Computed values

IrGe4 (space group P3121) by DFT-LDA => DOS near EF (about ±0.4 eV) 0.242 states/eV per atom
In4Al3P5Bi2 (space group R3m) by r²SCAN => DOS near EF (about ±0.4 eV) 0.292 states/eV per atom
mu-Nb6Ni7 by r²SCAN => DOS near EF (about ±0.4 eV) 1.065 states/eV per atom
La2Ag3Al (space group Fmmm), [001], [010] shear strain component = +6.75% by HSE => DOS near EF (about ±0.4 eV) 0.641 states/eV per atom
SnSi4C (space group P3m1), -3% isotropic strain within the (0001) plane by DFT-LDA => DOS near EF (about ±0.4 eV) 0.243 states/eV per atom
PtSbS (space group P213), at 2 GPa by r²SCAN => DOS near EF (about ±0.4 eV) 0.401 states/eV per atom
Ni8B3C (space group P422), -1.2% isotropic strain within the (110) plane by r²SCAN => DOS near EF (about ±0.4 eV) 0.597 states/eV per atom, strain energy per atom 3.538 meV atom⁻¹, mean in-plane normal stress in the tension-positive convention -5.690 GPa
Ti7C2N5 (space group C2/m), pressurized to 8 GPa by r²SCAN => DOS near EF (about ±0.4 eV) 0.355 states/eV per atom